DFT results

| formula | case | method | remark | Arrhenius desorption activation energy of the intact molecule at 250 °C [eV] | log10 k_des (k_des in s⁻¹) for desorption of the intact molecule at 150 °C | log10 k_des (k_des in s⁻¹) for desorption of the intact molecule at 250 °C | log10 k_des (k_des in s⁻¹) for desorption of the intact molecule at 350 °C |
|---|---|---|---|---|---|---|---|
| aminated monoclinic HfO2(001), with 3.8 bridging NH2 and 3.8 bridging OH per nm² | HfCl4 adsorbed on a full inhibitor layer of aniline (bound by aniline + NH2* → C6H6N* + NH3; 3.8 per nm²), 1.06 nm² cell | transition-state theory on optB88-vdW//r2SCAN+rVV10 | not checked against measurements; the slab has a lower form; with estimated vibrations | 0.70 | 9.4 | 11.0 | 12.1 |